First-principles data

r2SCAN+rVV10 gives C7H5CuN5O3 (P-1, no. 2) a ∂Eg/∂p of -9.3 meV/GPa, a theoretical change in band gap per unit volumetric strain of 0.13 eV, a theoretical volume deformation potential of the minimum direct band gap of 0.17 eV, a fractional change in magnetic moment per fractional change in volume of 0.04 and a hydrostatic bulk modulus of 13.9 GPa.
r2SCAN predicts that AlSiP (P3m1, no. 156) has a ∂Eg/∂p of -22.9 meV/GPa, a theoretical change in band gap per unit volumetric strain of 2.08 eV and a hydrostatic bulk modulus of 90.7 GPa.
r2SCAN gives TiSn2O6 (P42/mnm) a ∂Eg/∂p of 14.6 meV/GPa, a theoretical change in band gap per unit volumetric strain of -3.12 eV, a theoretical volume deformation potential of the minimum direct band gap of -3.12 eV and a hydrostatic bulk modulus of 214 GPa.
r2SCAN predicts that MnInAlS4 (I-4) has a ∂Eg/∂p of 3.2 meV/GPa, a theoretical change in band gap per unit volumetric strain of -0.12 eV, a theoretical volume deformation potential of the minimum direct band gap of -0.12 eV, a fractional change in magnetic moment per fractional change in volume of 0.03 and a hydrostatic bulk modulus of 39.2 GPa.
r2SCAN+rVV10 gives C14H32N2O8P2 (P-1, no. 2) a ∂Eg/∂p of -95.5 meV/GPa, a theoretical change in band gap per unit volumetric strain of 1.09 eV, a theoretical volume deformation potential of the minimum direct band gap of 1.10 eV and a hydrostatic bulk modulus of 11.4 GPa.
r2SCAN+U predicts that MgMn2F6 (P42/mnm, no. 136) has a ∂Eg/∂p of -12.4 meV/GPa, a theoretical change in band gap per unit volumetric strain of 1.21 eV, a theoretical volume deformation potential of the minimum direct band gap of -0.59 eV, a fractional change in magnetic moment per fractional change in volume of 0.04 and a hydrostatic bulk modulus of 97.5 GPa.
r2SCAN+rVV10 predicts that VTe (P4/nmm, no. 129) has a ∂Eg/∂p of -92.8 meV/GPa, a theoretical change in band gap per unit volumetric strain of 2.12 eV, a theoretical volume deformation potential of the minimum direct band gap of 1.79 eV, a fractional change in magnetic moment per fractional change in volume of 0.85 and a hydrostatic bulk modulus of 22.8 GPa.
r2SCAN+rVV10 gives Ag2CdI4 (I-42m, no. 121) a ∂Eg/∂p of -63.6 meV/GPa, a theoretical change in band gap per unit volumetric strain of 1.15 eV, a theoretical volume deformation potential of the minimum direct band gap of 1.15 eV and a hydrostatic bulk modulus of 18.1 GPa.
r2SCAN predicts that KHgF3 (Pm-3m, no. 221) has a ∂Eg/∂p of -14.4 meV/GPa, a theoretical change in band gap per unit volumetric strain of 0.87 eV, a theoretical volume deformation potential of the minimum direct band gap of -6.91 eV and a hydrostatic bulk modulus of 60.2 GPa.
r2SCAN gives Sr2InTaO6 (Fm-3m, no. 225) a ∂Eg/∂p of 20.0 meV/GPa, a theoretical change in band gap per unit volumetric strain of -3.33 eV, a theoretical volume deformation potential of the minimum direct band gap of -3.33 eV and a hydrostatic bulk modulus of 166 GPa.
r2SCAN gives AgScTiS4 (Imma, no. 74) a ∂Eg/∂p of -27.8 meV/GPa, a theoretical change in band gap per unit volumetric strain of 2.20 eV, a theoretical volume deformation potential of the minimum direct band gap of 2.20 eV and a hydrostatic bulk modulus of 79.0 GPa.
r2SCAN+rVV10 predicts that CH3NH3AsO2·H2O (P21, no. 4) has a ∂Eg/∂p of 21.0 meV/GPa, a theoretical change in band gap per unit volumetric strain of -0.45 eV, a theoretical volume deformation potential of the minimum direct band gap of -0.29 eV and a hydrostatic bulk modulus of 21.7 GPa.